{"compound": "GaN", "system": "In-Li pair (In_Ga–Li_Ga), charge 0, spin 1, about C1 symmetry, nucleus: In with 4 N at 2.09 to 2.12 Å, part of the defect, 3.81 Å from the atom with the most spin", "method": "HSE06", "remark": "the isotropic part lacks core polarization", "smallest-magnitude principal component of the indium-115 hyperfine interaction [MHz]": -10.6, "¹¹⁵In A-tensor principal component (middle in magnitude) [MHz]": -16.1, "A(¹¹⁵In) principal value (largest in magnitude) [MHz]": -16.4}
{"compound": "cubic In₂O₃", "system": "Mg-Zn pair (Mg_In–Zn_In), charge -1, spin 1/2, on the In site with 6 O at a mean 2.18 Å and the In site with 6 O at a mean 2.19 Å, about C1 symmetry, nucleus: In with 6 O at 2.13 to 2.25 Å, 4.8 Å from the atom with the most spin", "method": "HSE06", "remark": "this charge is never the stable one; the isotropic part lacks core polarization", "smallest-magnitude principal component of the indium-115 hyperfine interaction [MHz]": -19.7, "¹¹⁵In A-tensor principal component (middle in magnitude) [MHz]": -23.3, "A(¹¹⁵In) principal value (largest in magnitude) [MHz]": -23.4}